When a Si atom (in Cl3Si; bonded to 3 Cl, and to O of the surface) of reacted SiCl4 (split into Cl3Si (on O and Zn) and Cl (on Ga)) on bare amorphous InGaZnO4 (coverage 0.86 per nm²) is calculated with r2SCAN ΔSCF on r2SCAN+rVV10 geometries (remark: not checked against measurements; one small patch, and a learned potential made the glass; other products may be lower), the core-level Si 2p3/2 binding-energy shift (relative to Si bonded to 4 Cl in gaseous SiCl4) is -1.02 eV, the initial-state part of the Si 2p3/2 shift (relative to Si bonded to 4 Cl in gaseous SiCl4) is -0.09 eV and the final-state (screening) part of the Si 2p3/2 shift (relative to Si bonded to 4 Cl in gaseous SiCl4) is -0.93 eV.
When a Si atom (in Cl5Si2; bonded to 2 Cl and Si, and to N of the surface) of the adsorbed product of the step N-H* + Si2Cl6 → N-Si(SiCl3)Cl2* + HCl (SiCl3 = trichlorosilyl) on β-Si3N4(0001) surface with 6.0 NH2 and 6.0 NH groups per nm² (θ = 0.67 nm⁻²) is calculated with HSE06 ΔSCF on r2SCAN+rVV10 geometries (remark: not checked against measurements; the product may have lower forms), the core-level Si 2p3/2 binding-energy shift (relative to Si bonded to 3 Cl and Si in gaseous Si2Cl6) is -2.57 eV.
We ran r2SCAN ΔSCF on r2SCAN+rVV10 geometries on a Si atom (in C6H16NSi; bonded to 2 H and N, and to O of the surface) of reacted SiH3(NiPr2) (split into C6H16NSi (on O) and H (on Si)) on dehydrated amorphous SiO2 with strained, exposed Si sites and 1.4 free OH/nm² (θ = 0.69 nm⁻²) (remark: not checked against measurements; one small patch, and a learned potential made the glass; the surface is metastable, as it has a lower form; other products may be lower) and found that its core-level Si 2p3/2 binding-energy shift (relative to Si bonded to 3 H and N in gaseous SiH3(NiPr2)) is 0.44 eV, its initial-state part of the Si 2p3/2 shift (relative to Si bonded to 3 H and N in gaseous SiH3(NiPr2)) is 1.21 eV and its final-state (screening) part of the Si 2p3/2 shift (relative to Si bonded to 3 H and N in gaseous SiH3(NiPr2)) is -0.77 eV.
We ran PBEsol ΔSCF on r2SCAN+rVV10 geometries on a Si atom (in H4NSi3; bonded to 2 H and N, and to Ru of the surface) of reacted trisilylamine (split into H4NSi3 (on O and Ru) and 5 × H (on Ru)) on Ru(0001) slab with an ordered (2×2) overlayer of O adatoms in threefold hcp positions (¼ monolayer) (θ = 0.99 nm⁻²) (remark: not checked against measurements; other products may be lower) and found that its core-level Si 2p3/2 binding-energy shift (relative to Si bonded to 3 H and N in gaseous SiH3(NSi2H6), after adding the adsorbate-free surface's work function) is -2.10 eV.
When a Si atom (in SiH; bonded to H, and to O and 2 Ir of the surface) of reacted SiH2 (split into SiH (on Ir and O) and H (on Ir)) on Ir(111), with a quarter layer of O in fcc hollows (2×2) (coverage 0.98 per nm²) is calculated with PBEsol ΔSCF on r2SCAN+rVV10 geometries (remark: not checked against measurements; other products may be lower), the core-level Si 2p3/2 binding-energy shift (relative to Si bonded to 2 H in gaseous SiH2, after adding the adsorbate-free surface's work function) is -2.85 eV.
When a Si atom (in SiH2; bonded to 2 H, and to F and Al of the surface) of reacted SiH2 (turned into FH2Si (with F from the slab, on Al)) on α-Al2O3(0001) after fluorination, with 15.3 F atoms/nm² in bridge sites (θ = 0.73 nm⁻²) is calculated with HSE06 ΔSCF on r2SCAN+rVV10 geometries (remark: not checked against measurements; other products may be lower), the core-level Si 2p3/2 binding-energy shift (relative to Si bonded to 2 H in gaseous SiH2) is -1.70 eV.
When a Si atom (in SiH3; bonded to 3 H, and to Si of the surface) of reacted SiH3(NMe2) (split into SiH3 (on Si) and C2H6N (on Si)) on bare Si(100) p(2×2) surface with tilted dimers (θ = 0.85 nm⁻²) is calculated with PBEsol ΔSCF on r2SCAN+rVV10 geometries (remark: not checked against measurements; other products may be lower), the core-level Si 2p3/2 binding-energy shift (relative to Si bonded to 3 H and N in gaseous SiH3(NMe2)) is -1.72 eV.
When a Si atom (in C3H9Si; bonded to 3 C, and to O of the surface) of the adsorbed product of the step O-H* + SiMe3(NMe2) → O-SiMe3* + HNMe2 on amorphous HfO2 with a surface OH density of 6.7 nm⁻² (θ = 0.84 nm⁻²) is calculated with r2SCAN ΔSCF on r2SCAN+rVV10 geometries (remark: not checked against measurements; one small patch, and a learned potential made the glass; the product may have lower forms), the core-level Si 2p3/2 binding-energy shift (relative to Si bonded to N and 3 C in gaseous SiMe3(NMe2)) is -0.72 eV, the initial-state part of the Si 2p3/2 shift (relative to Si bonded to N and 3 C in gaseous SiMe3(NMe2)) is 0.10 eV and the final-state (screening) part of the Si 2p3/2 shift (relative to Si bonded to N and 3 C in gaseous SiMe3(NMe2)) is -0.82 eV.
When a Si atom (bonded to 2 H and 2 N, and to Si of the surface) of intact adsorbed SiH2(NEt2)2 on pristine C54 TiSi2(001) (θ = 0.64 nm⁻²) is calculated with RPBE ΔSCF on r2SCAN+rVV10 geometries (remark: not checked against measurements; the thin slab distorts; the surface is metastable, as it has a lower form; partly dissociated, with a bond stretched by over 18%), the core-level Si 2p3/2 binding-energy shift (relative to Si bonded to 2 H and 2 N in gaseous SiH2(NEt2)2, after adding the adsorbate-free surface's work function) is -2.27 eV.
When a Si atom (in C5H16NSi2; bonded to N and 2 C, and to Ru of the surface) of reacted SiMe3(NHSiMe3) (split into C5H16NSi2 (on Ru) and CH3 (on Ru)) on bare RuAl (110) substrate (θ = 1.00 nm⁻²) is calculated with PBEsol ΔSCF on r2SCAN+rVV10 geometries (remark: not checked against measurements; other products may be lower), the core-level Si 2p3/2 binding-energy shift (relative to Si bonded to N and 3 C in gaseous SiMe3(NHSiMe3), after adding the adsorbate-free surface's work function) is -1.08 eV.
We ran r2SCAN ΔSCF on r2SCAN+rVV10 geometries on a Si atom (in C3H9Si; bonded to 3 C, and to N of the surface) of the adsorbed product of the step SiMe3(NMe2) → SiMe3* + NMe2* on bare TiN(100) (coverage 0.86 per nm²) (remark: not checked against measurements; the product may have lower forms; the hole is probably overscreened in this small cell) and found that its core-level Si 2p3/2 binding-energy shift (relative to Si bonded to N and 3 C in gaseous SiMe3(NMe2), after adding the adsorbate-free surface's work function) is -1.46 eV and its final-state (screening) part of the Si 2p3/2 shift (relative to Si bonded to N and 3 C in gaseous SiMe3(NMe2), after adding the adsorbate-free surface's work function) is -2.11 eV.
We ran r2SCAN ΔSCF on r2SCAN+rVV10 geometries on a Si atom (bonded to 2 N and 2 C) of intact adsorbed SiMe2(NMe2)2 on bare AlN (10-10) substrate (θ = 1.08 nm⁻²) (remark: not checked against measurements; at best metastable, as a reacted form is lower) and found that its core-level Si 2p3/2 binding-energy shift (relative to Si bonded to 2 N and 2 C in gaseous SiMe2(NMe2)2) is 1.60 eV, its initial-state part of the Si 2p3/2 shift (relative to Si bonded to 2 N and 2 C in gaseous SiMe2(NMe2)2) is 2.76 eV and its final-state (screening) part of the Si 2p3/2 shift (relative to Si bonded to 2 N and 2 C in gaseous SiMe2(NMe2)2) is -1.16 eV.